First-principles data

At the DFT-LDA level, W3SSe5 (space group P3m1) shows a formation enthalpy of -0.41 eV atom⁻¹. At the DFT (PBEsol) level, LiAsSe2 (space group R3m) (remark: without LO-TO splitting) shows a highest phonon wavenumber at q = 0 (without LO–TO splitting) of 271 cm⁻¹.